Calculated properties

| Compound | Symmetry | Method | Result |
|---|---|---|---|
| Ru₃Co | Pmm2 | MACE-MPA-0 (machine-learned potential) | mean atomic volume 13.2 A^3/atom |
| K₂NaCrF₆ | Fm3̄m | BLYP | total magnetic moment per atom 0.30 Bohr magnetons per atom |